formula  space group  case  experiment  functional  result
Sn₆TeSe  Pmm2  +1.6% (010) biaxial strain  -  PET-OMAD-S (machine-learned potential)  elastic strain energy 5.719 meV atom⁻¹; average in-plane stress (tensile positive) 1.890 GPa
ScPb₂TaO₆  P2₁/c  -  ScPb2TaO6 (perovskite): refractive index = 2.443 (single crystal, at 700 nm, prism critical angle)  HSE06+BSE  n(589 nm) with excitonic effects 2.627